Simulation summary

Task: estimate the r2SCAN result for hexagonal La3CuIn3Ge2 [P-62m, hexagonal].
Answer: nearest neighbours (Cu–In) 2.85 Å, nearest neighbours (In–Ge) 2.99 Å and nearest neighbours (La–Cu) 3.07 Å